## Ru$_2$Al$_3$ intermetallic (I4/mmm), W dissolved, chemical-potential range limited by precipitation of the pure elements or by vacancies forming spontaneously, without other compounds as competing phases
optB86b-vdW on r2SCAN geometries results
remark: the same calculation in r2SCAN missed its lab check; this route is in doubt
activation energy for Ru-vacancy-mediated diffusion at equilibrium under Ru-rich conditions, referenced to the most stable site: 7.79 eV
activation energy for Ru-vacancy-mediated diffusion at equilibrium under Al-rich conditions, referenced to the most stable site: 3.59 eV